Computed values

| compound | space group | theory | result |
|---|---|---|---|
| rhombohedral O$_{25}$P$_6$Sn$_5$ | R-3 | DFT-r2SCAN | electrons per atom (filled shells, Sn 5s) 0.6; band centre from the valence band top (filled shells, Sn 5s) -7.96 eV; electrons per atom (filled shells, Sn 5p) 0.9; band centre from the valence band top (filled shells, Sn 5p) -5.10 eV; electrons per atom (filled shells, P 3p) 1.0; band centre from the valence band top (filled shells, P 3p) -4.93 eV |
| AgSn2 | I4/mcm | DFT-r2SCAN | mean Bader charge (Ag) -0.28 e; mean Bader charge (Sn) 0.14 e |
| tetragonal F$_6$Ni$_2$Pd | P4$_2$/mnm | r²SCAN+U | volume 12.1 Å³ per atom |
| monoclinic Cu$_2$SeSnTe$_3$Zn | Cm | r²SCAN+rVV10 | states at the Fermi level per eV per atom of its element (Cu 3d) 0.026; states at the Fermi level per eV per atom of its element (Zn 3d) 0.001; states at the Fermi level per eV per atom of its element (Sn 5s) 0.005; states at the Fermi level per eV per atom of its element (Sn 5p) 0.002; states at the Fermi level per eV per atom of its element (Te 5s) 0.001; states at the Fermi level per eV per atom of its element (Te 5p) 0.031 |
| Tl4RhSbCl12 | P4/mmm | r²SCAN+rVV10 | hole mass (in the ab plane) 1.9 m_e |
| K3LiHf2S6 | C2/m | DFT-r2SCAN | electron mass (along b) 0.74 m_e; electron mass (at 10° from the normal to the bc plane) 0.75 m_e; electron mass (at 10° from c) 1.2 m_e |
| orthorhombic Ag$_3$Ca$_2$Cu | Fmmm | DFT-r2SCAN | permittivity at 633 nm (ε1) -8.5; permittivity at 633 nm (ε2) 10 |
| monoclinic AgF$_4$Ni | P2$_1$/c | r²SCAN+U | bulk modulus 97 GPa |
| cubic Lu$_2$Nb$_2$O$_7$ | Fd-3m | DFT-r2SCAN | colour CIELAB (L*) 47; colour CIELAB (a*) 6; colour CIELAB (b*) 4; colour CIELAB (C*) 8 |
| monoclinic Pd$_4$Pt$_3$V$_2$ | C2/m | DFT-r2SCAN | plasma frequency 2.57 eV; rms Fermi velocity 2.15 ×10⁵ m/s; resistivity times mean free path 17.9 ×10⁻¹⁶ Ω m²; lowest plasma frequency 1.94 eV; highest plasma frequency 3.38 eV; resistivity times mean free path along best axis 10.7 ×10⁻¹⁶ Ω m² |
| rhombohedral In$_3$Se$_2$ | R-3m | r²SCAN+rVV10 | shear modulus 21.0 GPa; Young's modulus 53.8 GPa; Poisson ratio 0.28; density 6.33 g/cm³; hydrostatic bulk modulus 41.3 GPa; universal anisotropy index 1.4 |
| tetragonal BNRhY | P4/nmm | DFT-r2SCAN | field gradient Vzz (Y) -11.9 ×10²¹ V/m²; field gradient's asymmetry (Y) 0.00; field gradient Vzz (Rh) 17.7 ×10²¹ V/m²; field gradient's asymmetry (Rh) 0.00; field gradient Vzz (B) -1.15 ×10²¹ V/m²; field gradient's asymmetry (B) 0.00 |